| compound | space group | case | functional | remark | result |
|---|---|---|---|---|---|
| rhombohedral ordered ScGa0.5Al1.5 | R-3m | - | DFT-HSE06 | - | lowest optical phonon at the zone centre (negative if imaginary) 117.3 cm⁻¹ |
| cubic Al1 Cu1 F4 | P-43m | at 6 GPa | DFT-PBEsol | - | lowest optical phonon at the zone centre (negative if imaginary) 58.41 cm⁻¹; birefringence (extraordinary less ordinary index) 0.000 |
| monoclinic Cd2 K1 Pb2 Rb3 | Pm | - | DFT-PBEsol | - | lowest optical phonon at the zone centre (negative if imaginary) 34.94 cm⁻¹ |
| rhombohedral manganese sesquioxide (Mn2O3) | R-3 | -1% biaxial strain in the (0001) plane | DFT-PBEsol | - | lowest optical phonon at the zone centre (negative if imaginary) -62.13 cm⁻¹ |
| trigonal Ca2 Mg1 O3 | P-3m1 | - | DFT-r2SCAN | - | lowest optical phonon at the zone centre (negative if imaginary) 169.2 cm⁻¹ |
| Tl2SiS3 | C2/m | - | DFT-PBEsol | - | lowest optical phonon at the zone centre (negative if imaginary) 13.73 cm⁻¹; mean electronic relative permittivity 7.424; long-wavelength refractive index (mean over directions) 2.725 |
| Hf2ZrSnO8 | I-42m | - | DFT-PBEsol | - | lowest optical phonon at the zone centre (negative if imaginary) 52.25 cm⁻¹; mean electronic relative permittivity 5.218; long-wavelength refractive index (mean over directions) 2.284; birefringence (extraordinary less ordinary index) -0.095 |
| rhombohedral Cd3 Hg2 S1 Te4 | R3m | - | DFT-r2SCAN | - | lowest optical phonon at the zone centre (negative if imaginary) 16.01 cm⁻¹ |
| trigonal H6 Ni1 Pd1 Rb2 | P-3m1 | - | DFT-PBEsol | - | lowest optical phonon at the zone centre (negative if imaginary) 46.58 cm⁻¹ |
| trigonal Al1 B2 P2 Sb1 | P3m1 | - | PET-OMAD-S (machine-learned potential) | - | lowest optical phonon at the zone centre (negative if imaginary) 93.28 cm⁻¹ |
| tetragonal Al3 Ba2 Cd4 Cu1 | P-4m2 | - | DFT-PBEsol | - | lowest optical phonon at the zone centre (negative if imaginary) -30.37 cm⁻¹ |
| CoPt3 | I4/mmm | - | PET-OMat-S (machine-learned potential) | - | lowest optical phonon at the zone centre (negative if imaginary) 95.93 cm⁻¹ |
| Hf3Sc2In3 | Immm | - | DFT-PBEsol | - | lowest optical phonon at the zone centre (negative if imaginary) 73.96 cm⁻¹ |
| orthorhombic Mn1 Pd2 | Cmcm | - | DFT-PBEsol | not the ground state | lowest optical phonon at the zone centre (negative if imaginary) 45.97 cm⁻¹ |
| tetragonal Ca1 Co1 Ni1 Sn2 | I-4m2 | - | DFT-PBEsol | - | lowest optical phonon at the zone centre (negative if imaginary) 56.75 cm⁻¹ |
| tetragonal Mn4 Ni4 Pd1 Pt1 | P4/m | - | PET-OMat-S (machine-learned potential) | - | lowest optical phonon at the zone centre (negative if imaginary) 112.3 cm⁻¹ |